Computed values

1. alpha-Si3N4 (space group P31c), -1.6% biaxial strain in the (0001) plane: PBEsol energy difference ΔE with respect to the unstrained lattice 8.045 meV per atom, mean in-plane stress σ_∥ (positive = tensile) -7.727 GPa
2. tetragonal zircon BiVO4 (space group I41/amd, tetragonal), +2.4% uniaxial strain along [110]: SevenNet-0 (machine-learned potential) energy difference ΔE with respect to the unstrained lattice 1.027 meV per atom, σ (uniaxial, tension positive) 0.983 GPa
3. LiAgF4 (space group P21/c), +4.5% uniaxial strain along [100], other dimensions held: PET-MAD-S 1.6+D3(BJ) (machine-learned potential) energy difference ΔE with respect to the unstrained lattice 7.119 meV per atom, σ (uniaxial, tension positive) 3.584 GPa
4. CO2 (space group C2), -1.5% biaxial strain in the (001) plane: PET-MAD-S 1.6+D3(BJ) (machine-learned potential) energy difference ΔE with respect to the unstrained lattice 3.793 meV per atom, mean in-plane stress σ_∥ (positive = tensile) -4.609 GPa
5. Hf2Rh3Zn3 (space group P4mm, tetragonal), +1% biaxial strain in the (001) plane: PET-OMAD-S (machine-learned potential) energy difference ΔE with respect to the unstrained lattice 1.900 meV per atom, mean in-plane stress σ_∥ (positive = tensile) 2.003 GPa
6. Co2NiSi6 (space group P-3m1, trigonal), +1.8% shear strain between [1-100] and [11-20]: PET-OMat-S (machine-learned potential) energy difference ΔE with respect to the unstrained lattice 0.836 meV per atom, tangential stress 1.121 GPa
7. Mg2ZnO3 (space group Immm), +4.5% biaxial strain in the (001) plane, other dimensions held: PBEsol energy difference ΔE with respect to the unstrained lattice 43.29 meV per atom, mean in-plane stress σ_∥ (positive = tensile) 15.12 GPa
8. Ru3WO8 (space group R-3, rhombohedral), +2.4% biaxial strain in the (0001) plane: PET-OMAD-S (machine-learned potential) energy difference ΔE with respect to the unstrained lattice 16.57 meV per atom, mean in-plane stress σ_∥ (positive = tensile) 10.81 GPa